monoclinic ZrO2 (space group P21/c), Fe on Zr's site, charge +1, spin 5/2, about C1 symmetry, nucleus: Zr with 7 O at 2.04 to 2.29 Å, 3.15 Å from the atom with the most spin
functional: DD-PBE0 on HSE06 geometries
remark: hardly checked against measurements for such a metal; the isotropic part lacks core polarization
⁹¹Zr dipolar hyperfine term T (A∥ = a_iso + 2T): -0.53 MHz

ordered Hf₀.₅Zr₀.₅O₂ (space group Pc), La(Zr), polar orthorhombic phase, Hf and Zr in alternate (001) planes, charge +1, spin 1, about C1 symmetry, nucleus: Zr with 7 O at 2.02 to 2.28 Å, 6.76 Å from the atom with the most spin
functional: r2SCAN on HSE06 geometries
remark: a lower, rearranged state exists; the defect's images may have set the spin's place; the isotropic part lacks core polarization; in a test radical the isotropic part was over 25% off the all-electron value
⁹¹Zr dipolar hyperfine term T (A∥ = a_iso + 2T): -0.42 MHz